First-principles data

Co1 Si2 in Fm3̄m, Ti at an interstitial site complexed with a vacant Co site, in a hole beside the vacant site
functional: RPBE + defect scattering theory
remark: not checked against measurements; probably only metastable against splitting into two defects
dρ_0/dc (c → 0): 16.3 μΩ cm per at.%